Computed values

AlN3Sr3 (space group P6_3/m, no. 176) by HSE06 → calculated E_gap 1.37 eV
Ir6Zn (space group I4/mmm, no. 139) by r2SCAN → formation energy -0.04 eV atom⁻¹
O9Y4 (space group P2/m, no. 10), (001) face by r2SCAN+rVV10 → γ_surf 0.59 J/m2
Fe3Ni5Si (space group P4/mmm, no. 123), (103) face by r2SCAN → γ_surf 2.27 J/m2
IrMgNi (space group Imma, no. 74) by PBEsol → G 78 GPa, Young's modulus E 204 GPa
Ni3Pd4 (space group C2/m, no. 12), (001) face by r2SCAN → γ_surf 1.87 J/m2
B3BeLaRe (space group Pbam, no. 55) by HSE06 → calculated Eg^dir 0.34 eV
Ba6Bi4O (space group P4/mnc) by r2SCAN+rVV10 → G 19 GPa, Young's modulus E 47 GPa
InO12Sn3Tl3 (space group P-1, no. 2) by HSEsol → calculated E_gap 1.73 eV
Hf2Ta2Pb2C3 (space group R-3m) by r2SCAN → density 12.94 g/cm^3, energy relative to competing phases 134 meV atom⁻¹, E_coh 6.93 eV atom⁻¹, density of states at the Fermi level 0.50 per eV per atom
ReSi4Ti (space group P4/mmm, no. 123), (101) face by r2SCAN → γ_surf 1.71 J/m2
Ag6Re2O8TeSe (space group P21) by r2SCAN → formation energy -0.93 eV atom⁻¹
Ni18Pd3Ta7 (space group P2_1/m, no. 11) by r2SCAN → energy relative to competing phases 36 meV atom⁻¹, density of states at the Fermi level 0.46 per eV per atom
As7CIn7S32Si (space group P1, no. 1) by r2SCAN+rVV10 → formation energy -0.27 eV atom⁻¹
B2MnO6Zr (space group R-3, no. 148), (0001) face, alternate slab termination by r2SCAN+U (remark: may be polar) → γ_surf 2.08 J/m2
O2P6Sr11 (space group Ibam, no. 72) by HSE06 → calculated Eg^dir 2.19 eV
MgO3Si (space group C2/m, no. 12), (100) face by PBEsol → VBM depth below vacuum 7.74 eV
Hf3Li18N17ScZr5 (space group P1, no. 1) by r2SCAN → G 113 GPa, Young's modulus E 264 GPa
AsO5V (space group P4/n, no. 85) by r2SCAN+D4 → formation energy -1.90 eV atom⁻¹
CrO5Pa (space group P2_1/c, no. 14) by r2SCAN → largest atomic magnetic moment 0.78 μB, volume magnetization μ0M 0.00 T, min(E_non-FM) − EFM -2 meV per magnetic atom
SrTa4O11 (space group P6322), no spin by r2SCAN → bulk modulus B 188 GPa
HfPbS3 (space group Pnma, no. 62) by r2SCAN → G 21 GPa, Young's modulus E 51 GPa
PbPd5 (space group P-3m1, no. 164) by r2SCAN → density 12.62 g/cm^3, energy relative to competing phases 21 meV atom⁻¹, E_coh 4.08 eV atom⁻¹, density of states at the Fermi level 0.89 per eV per atom
Br3I4SeTa3 (space group P6_3mc, no. 186), H(i) by the study of a defect (r2SCAN+rVV10, against HSE06's band edges) → mid-gap defect formation energy in the most favourable chemical-potential limit 1.10 eV, formation energy of H_i⁺ at the VBM 0.65 eV
Ba2CdO7Ti2 (space group P-42_1m, no. 113), (101) face by r2SCAN → VBM depth below vacuum 5.31 eV
LaTiClF6 (space group P21/m) by r2SCAN → density 3.83 g/cm^3, energy relative to competing phases -20 meV atom⁻¹, E_coh 5.50 eV atom⁻¹
Ga2NbRh3 (space group P4/nmm, no. 129), (001) face, sites: 2 by RPA, on RPBE's structures → RPA adsorption energy of H -0.27 eV
Ga3O5Rb (space group R-3c, no. 167) by r2SCAN → ε_STH − ε_VBM 2.22 eV, STH binding energy 0.94 eV
GaN (space group Pbca, no. 61) by r2SCAN → density 6.05 g/cm^3, energy relative to competing phases 20 meV atom⁻¹, E_coh 4.45 eV atom⁻¹; vs experiment: GaN (P63mc): density = 6.15 g/cm³ (298 K), cohesive energy = 4.48 eV per atom (printed per chemical bond, four bonds per atom pair)
Nd6Dy9H4O15F11 (space group Cm) by HSE06 (remark: 4f levels left out) → calculated E_gap 5.43 eV
BiRhSb (space group P2_1/c, no. 14), (010) face by r2SCAN+rVV10 → workfunction 4.57 eV
Ba2Ag(PO4)2 (space group C2/m) by HSE06 → calculated E_gap 2.21 eV